Simulation summary

crystal; symmetry; functional; result
RbAlCl6; P1; r2SCAN+D3(BJ)-ATM; "mean electronic relative permittivity 2.372; long-wavelength refractive index (mean over directions) 1.540"
InGaAs2; I-42d; PET-MAD-S 1.6 (machine-learned potential); volume 25.5 Å³/atom